Simulation summary

crystal & method & remark & result \\
\hline
cubic CaO(100)/tetragonal CaO2(001) stack & r2SCAN+rVV10 & - & work of separation (WoS) 0.989 J/m²; minimum distance across the interface d_min 2.31 Å; interface dipole potential step ΔV -0.953 eV \\
fcc Au(100)/orthorhombic Zn2SnO4(010) [spinel (110)] stack & r2SCAN+rVV10 & this method failed a lab check: work of separation & work of separation (WoS) 1.45 J/m² \\
Fm-3m PbSe(100) on P42/mnm MnO2(100) & r2SCAN+rVV10 & - & work of separation (WoS) 0.953 J/m²; minimum distance across the interface d_min 2.31 Å; interface dipole potential step ΔV -2.36 eV \\
TiSi2(010) (Cmcm)/tetragonal ZnP2(001) stack & r2SCAN+rVV10 & this method failed a lab check: work of separation & work of separation (WoS) 1.66 J/m² \\
ZrO2(100) (polar orthorhombic hafnia structure)/Ta(110) interface & r2SCAN+rVV10 & this method failed a lab check: a work of adhesion's change between two substrates & interfacial cleavage energy 2.67 J/m²; work of adhesion (limited to the metal's work of cohesion) 2.67 J/m²; wetting angle θ 93.8 degrees \\
C2/m Sr2Ru3O10(100) on Fm-3m ScS(100) & r2SCAN+rVV10 & - & work of separation (WoS) 3.71 J/m²; minimum distance across the interface d_min 1.85 Å; ΔΦ (Sr2Ru3O10 relative to ScS) 1.42 eV \\
R-3m Sr3V2O8(0001) on C2/m In2Ge2O7(110) & r2SCAN+rVV10 & - & work of separation (WoS) 1.04 J/m²; minimum distance across the interface d_min 2.19 Å; interface dipole potential step ΔV -3.22 eV \\
orthorhombic SrZrO3(010)/orthorhombic Sr2Nb2O7(010) stack, fit 2 & r2SCAN+rVV10 & - & work of separation (WoS) 1.16 J/m²; minimum distance across the interface d_min 2.27 Å; interface dipole potential step ΔV -0.0651 eV \\
Fm-3m SrF2(111) on P-3m1 Li2CeP2(0001) & r2SCAN+rVV10 & - & work of separation (WoS) 1.02 J/m²; minimum distance across the interface d_min 1.80 Å; interface dipole potential step ΔV 0.168 eV \\
cubic BaF2(110)/half-Heusler YNiSb(100) stack, fit 3 & r2SCAN+rVV10 & - & work of separation (WoS) 0.688 J/m²; minimum distance across the interface d_min 2.05 Å; interface dipole potential step ΔV -1.94 eV \\
cubic GaP(111)B/trigonal HfSe2(0001) stack & r2SCAN+rVV10 & - & work of separation (WoS) 0.456 J/m²; minimum distance across the interface d_min 2.45 Å; interface dipole potential step ΔV -0.163 eV \\
orthorhombic IrGe(011)/half-Heusler TaRuSb(110) stack & r2SCAN+rVV10 & this method failed a lab check: work of separation & work of separation (WoS) 2.88 J/m² \\
Fm-3m LiCl(100) on Immm CsS(101), fit 2 & r2SCAN+rVV10 & - & work of separation (WoS) 0.146 J/m²; minimum distance across the interface d_min 3.50 Å; interface dipole potential step ΔV 0.650 eV \\
tetragonal MoSi2(001)/tetragonal GeO2(100) stack, fit 2 & r2SCAN+rVV10 & this method failed a lab check: work of separation & work of separation (WoS) 2.06 J/m² \\
rock-salt KF(100)/cation-ordered rock-salt Li3NbO4(100) stack & r2SCAN+rVV10 & - & work of separation (WoS) 0.503 J/m²; minimum distance across the interface d_min 2.25 Å; interface dipole potential step ΔV -1.33 eV \\
P42/mnm MgF2(100) on R-3m RbSmO2(10-14) & r2SCAN+rVV10 & - & work of separation (WoS) 0.483 J/m²; minimum distance across the interface d_min 1.94 Å; interface dipole potential step ΔV 1.59 eV \\
cubic NaCl(100)/perovskite GdScO3(001) stack, fit 2 & r2SCAN+rVV10 & - & work of separation (WoS) 0.605 J/m²; minimum distance across the interface d_min 2.29 Å; interface dipole potential step ΔV -1.02 eV \\
monoclinic HfO2(10-1)/rock-salt TbN(100) stack & r2SCAN+rVV10 & - & work of separation (WoS) 1.93 J/m²; minimum distance across the interface d_min 2.14 Å; interface dipole potential step ΔV 0.466 eV \\
rock-salt KH(100)/tetragonal CuInSe2(110) stack & r2SCAN+rVV10 & - & work of separation (WoS) 0.612 J/m²; minimum distance across the interface d_min 1.80 Å; interface dipole potential step ΔV -2.66 eV \\
cubic KMgF3(110)/cubic SrTiO3(110) stack, fit 2 & r2SCAN+rVV10 & - & work of separation (WoS) 2.25 J/m²; minimum distance across the interface d_min 2.01 Å; interface dipole potential step ΔV 0.0537 eV \\
cubic NaF(100)/α-CdP2(010) stack & r2SCAN+rVV10 & - & work of separation (WoS) 0.234 J/m²; minimum distance across the interface d_min 2.38 Å; interface dipole potential step ΔV -1.22 eV \\
rock-salt NaI(110)/cubic IrP3(110) stack & r2SCAN+rVV10 & - & work of separation (WoS) 0.779 J/m²; minimum distance across the interface d_min 2.64 Å; interface dipole potential step ΔV -0.714 eV \\
fcc Pd(111)/cubic ThN(111) stack & r2SCAN+rVV10 & - & work of separation (WoS) 5.02 J/m²; minimum distance across the interface d_min 2.59 Å; ΔΦ (Pd relative to ThN) 1.62 eV \\
orthorhombic Bi2TeO6(110)/rhombohedral MgAl2Se4(0001) stack & r2SCAN+rVV10 & - & work of separation (WoS) 0.260 J/m²; minimum distance across the interface d_min 3.19 Å; interface dipole potential step ΔV 0.0354 eV \\